Relaxed structures from a DFT study of Fe on C's site in SiC (P63mc)

They can include metastable forms and reference structures, such as a clean host or a free molecule. Learned potentials proposed many of the starting structures, and made any amorphous part.

A periodic cell (C47FeSi48), relaxed in HSE06 with forces of up to 0.13 eV/Å left:
96
Lattice="0 0 10.0772 9.2335 5.3309 0 0 10.6619 0" pbc="T T T"
Si 4.603 2.659 0.002
Si 3.061 5.318 0.008
Si 1.512 7.989 0.014
Si 4.596 7.984 0.009
Si 7.673 7.981 0.013
Si 6.134 10.656 0.009
Si 9.21 10.653 0.01
Fe 0.877 11.167 1.532
C 1.525 2.641 1.896
C 4.616 2.667 1.887
C 3.096 5.296 1.896
C 6.218 5.358 1.87
C 1.556 7.909 1.908
C 4.592 7.998 1.898
C 7.628 8.059 1.907
C 9.222 10.643 1.898
C 3.047 10.665 1.897
C 6.131 10.697 1.897
C 7.745 13.373 1.87
Si 7.926 4.579 2.408
Si 1.535 4.421 2.531
Si 4.666 4.435 2.515
Si 0 7.083 2.523
Si 3.086 7.06 2.534
Si 6.133 7.126 2.523
Si 4.594 9.784 2.531
Si 7.657 9.807 2.534
Si 6.171 12.489 2.515
Si 3.078 1.779 2.561
Si 9.117 7.238 2.645
Si 1.591 9.608 2.647
C 3.064 1.77 4.443
C 1.539 4.44 4.425
C 4.627 4.439 4.407
C 7.743 4.473 4.358
C 0 7.097 4.418
C 3.08 7.091 4.426
C 6.145 7.118 4.418
C 4.613 9.777 4.425
C 7.679 9.787 4.426
C 6.155 12.453 4.407
C 9.202 7.153 4.497
C 1.56 9.724 4.499
Si 0.015 0.01 5.046
Si 4.616 2.667 5.04
Si 3.085 5.319 5.044
Si 6.175 5.331 5
Si 4.608 7.995 5.048
Si 6.147 10.677 5.043
Si 9.227 10.658 5.048
Si 7.702 13.348 5
Si 1.53 2.673 5.07
Si 1.543 7.956 5.077
Si 7.661 8.023 5.076
Si 3.078 10.652 5.071
C 4.603 2.659 6.929
C 3.066 5.313 6.933
C 6.141 5.32 6.892
C 9.218 5.324 6.934
C 1.53 7.963 6.947
C 4.6 7.991 6.937
C 7.661 8.008 6.945
C 6.133 10.663 6.933
C 9.218 10.652 6.937
C 7.674 13.323 6.892
C 1.524 2.656 6.956
C 3.061 10.655 6.957
Si 6.144 3.55 7.545
Si 7.659 6.22 7.521
Si 9.213 14.186 7.521
Si 1.516 0.876 7.581
Si 3.068 3.543 7.573
Si 1.527 6.196 7.577
Si 4.604 6.207 7.551
Si 3.059 8.87 7.571
Si 6.129 8.889 7.577
Si 9.212 8.877 7.571
Si 4.601 11.55 7.573
Si 7.676 11.548 7.551
C 6.141 3.548 9.445
C 4.588 6.211 9.45
C 7.621 6.224 9.389
C 7.671 11.533 9.45
C 9.198 14.153 9.39
C 1.515 0.876 9.485
C 3.06 3.541 9.464
C 1.52 6.203 9.47
C 3.054 8.865 9.463
C 6.131 8.88 9.469
C 9.204 8.877 9.463
C 4.596 11.543 9.464
Si 9.105 5.259 9.921
Si 1.504 2.672 10.075
Si 6.126 5.33 10.064
Si 3.065 10.63 10.075
Si 7.675 13.305 10.064

A periodic cell (C47FeSi48), relaxed in DD-RSH-CAM with forces of up to 0.25 eV/Å left:
96
Lattice="0 0 10.0772 9.2335 5.3309 0 0 10.6619 0" pbc="T T T"
Si 1.508 2.669 0.002
Si 4.6 2.658 0.005
Si 3.063 5.319 0.008
Si 1.513 7.987 0.013
Si 4.596 7.984 0.009
Si 7.671 7.982 0.013
Si 3.063 10.637 0.002
Si 6.135 10.658 0.008
Si 9.211 10.653 0.009
Fe 0.901 0.519 1.527
C 1.518 2.642 1.904
C 4.617 2.667 1.892
C 3.095 5.296 1.895
C 6.221 5.351 1.871
C 1.561 7.907 1.908
C 4.595 7.995 1.898
C 7.627 8.063 1.907
C 9.219 10.647 1.898
C 3.044 10.658 1.903
C 6.129 10.696 1.895
C 7.742 13.376 1.872
Si 7.929 4.578 2.401
Si 1.532 4.426 2.53
Si 4.663 4.436 2.514
Si 0.002 7.088 2.522
Si 3.088 7.058 2.532
Si 6.138 7.122 2.521
Si 4.595 9.78 2.53
Si 7.655 9.809 2.532
Si 6.171 12.484 2.514
Si 3.076 1.778 2.557
Si 9.107 7.221 2.648
Si 1.571 9.609 2.65
C 7.741 4.471 4.347
C 3.062 1.77 4.441
C 1.538 4.44 4.425
C 4.626 4.435 4.405
C 0 7.099 4.417
C 3.082 7.09 4.425
C 6.146 7.115 4.416
C 4.612 9.777 4.425
C 7.679 9.788 4.424
C 6.153 12.453 4.406
C 9.204 7.157 4.503
C 1.566 9.726 4.505
Si 0.013 0.01 5.037
Si 4.614 2.666 5.044
Si 3.085 5.318 5.042
Si 6.174 5.328 4.999
Si 4.61 7.994 5.046
Si 6.147 10.677 5.043
Si 9.226 10.66 5.046
Si 7.699 13.347 4.999
Si 1.531 2.675 5.076
Si 1.545 7.957 5.075
Si 7.662 8.024 5.075
Si 3.081 10.653 5.077
C 4.602 2.659 6.932
C 3.067 5.316 6.932
C 6.139 5.318 6.89
C 9.215 5.322 6.928
C 1.533 7.964 6.944
C 4.6 7.993 6.935
C 7.662 8.01 6.944
C 6.136 10.662 6.932
C 9.221 10.652 6.935
C 7.674 13.322 6.89
C 1.524 2.656 6.963
C 3.061 10.657 6.963
Si 6.145 3.549 7.545
Si 7.656 6.222 7.517
Si 9.215 14.184 7.518
Si 1.513 0.875 7.582
Si 3.069 3.546 7.573
Si 1.528 6.198 7.577
Si 4.606 6.209 7.551
Si 3.06 8.871 7.573
Si 6.13 8.888 7.577
Si 9.211 8.879 7.573
Si 4.604 11.549 7.574
Si 7.679 11.548 7.552
C 6.138 3.546 9.446
C 7.62 6.227 9.383
C 9.201 14.151 9.384
C 1.505 0.872 9.487
C 3.06 3.542 9.465
C 1.523 6.202 9.47
C 4.593 6.21 9.45
C 3.054 8.87 9.467
C 6.13 8.882 9.47
C 9.207 8.874 9.467
C 4.596 11.544 9.465
C 7.673 11.536 9.451
Si 9.09 5.251 9.938
Si 6.131 5.329 10.063
Si 7.678 13.31 10.063

A periodic cell (C47FeSi48), relaxed in DD-RSH-CAM:
96
Lattice="0 0 10.0772 9.2335 5.3309 0 0 10.6619 0" pbc="T T T"
Si 1.506 2.669 0
Si 4.6 2.658 0.006
Si 3.063 5.318 0.01
Si 1.516 7.991 0.013
Si 4.598 7.986 0.01
Si 7.677 7.983 0.013
Si 3.063 10.634 0
Si 6.135 10.658 0.01
Si 9.213 10.654 0.01
Fe 0.827 0.478 1.551
C 1.528 2.661 1.902
C 4.614 2.666 1.892
C 3.096 5.3 1.895
C 6.201 5.35 1.876
C 1.562 7.898 1.907
C 4.598 7.996 1.899
C 7.62 8.069 1.906
C 9.223 10.649 1.899
C 3.066 10.658 1.902
C 6.135 10.696 1.896
C 7.731 13.361 1.876
Si 7.885 4.554 2.426
Si 1.54 4.436 2.529
Si 4.654 4.434 2.515
Si 3.095 7.056 2.532
Si 6.135 7.118 2.525
Si 4.609 9.781 2.529
Si 7.656 9.817 2.532
Si 9.229 12.419 2.525
Si 6.164 12.478 2.515
Si 3.074 1.777 2.559
Si 9.116 7.289 2.658
Si 1.634 9.583 2.659
C 3.062 1.77 4.442
C 1.538 4.446 4.423
C 4.621 4.436 4.407
C 7.727 4.463 4.367
C 3.082 7.091 4.425
C 6.147 7.113 4.42
C 4.617 9.774 4.423
C 7.68 9.789 4.425
C 6.151 12.449 4.407
C 9.231 12.432 4.42
C 9.205 7.16 4.503
C 1.568 9.725 4.503
Si 0.009 0.007 5.028
Si 4.615 2.666 5.042
Si 3.085 5.32 5.046
Si 6.168 5.325 5.006
Si 4.611 7.994 5.048
Si 6.148 10.676 5.046
Si 9.227 10.661 5.048
Si 7.694 13.344 5.006
Si 1.534 2.681 5.072
Si 1.546 7.954 5.078
Si 7.66 8.026 5.078
Si 3.087 10.652 5.072
C 4.604 2.659 6.93
C 3.067 5.316 6.935
C 6.136 5.319 6.894
C 9.219 5.324 6.925
C 1.533 7.963 6.944
C 4.6 7.991 6.936
C 7.662 8.011 6.944
C 6.135 10.662 6.935
C 9.219 10.653 6.936
C 7.672 13.319 6.894
C 1.526 2.661 6.953
C 3.066 10.655 6.953
Si 6.145 3.55 7.548
Si 7.652 6.223 7.512
Si 9.214 14.179 7.513
Si 1.525 0.882 7.565
Si 3.07 3.544 7.574
Si 1.527 6.197 7.579
Si 4.605 6.209 7.554
Si 3.061 8.872 7.57
Si 6.13 8.888 7.578
Si 9.213 8.879 7.57
Si 7.678 11.547 7.554
Si 4.603 11.55 7.574
C 6.139 3.546 9.448
C 7.617 6.228 9.381
C 9.2 14.146 9.381
C 1.52 0.879 9.461
C 3.061 3.543 9.464
C 1.524 6.205 9.47
C 4.591 6.212 9.452
C 3.057 8.868 9.464
C 6.134 8.882 9.47
C 9.207 8.878 9.463
C 4.598 11.544 9.464
C 7.674 11.534 9.452
Si 9.109 5.261 9.864
Si 6.127 5.327 10.069
Si 7.674 13.307 10.069
